Within optB86b-vdW on r2SCAN geometries, La impurity in IrO2 in P42/mnm, No. 136 (chemical-potential range limited by precipitation of the pure elements or by vacancies forming spontaneously, without other compounds as competing phases) (remark: the same calculation in r2SCAN missed its lab check; this route is in doubt) is found to have an equilibrium E_a for Ir-vacancy-assisted diffusion from the ground-state site, Ir-rich of 6.41 eV and a Q (V_Ir mechanism, equilibrium, O-rich, from the most stable site) of 3.57 eV.